First-principles data

A neutral Ti interstitial in Mg6TiO8 (space group Fm-3m) (30-atom cell) was studied in r2SCAN+rVV10, where its net spin magnetic moment per cell equals 2 μB and its largest on-site spin moment equals 1.072 μB. The (100) surface of Pt2CuZn (space group I4/mmm) (7.9 Å film) was studied in DFT-r2SCAN, where its theoretical energy gap equals 0.00 eV.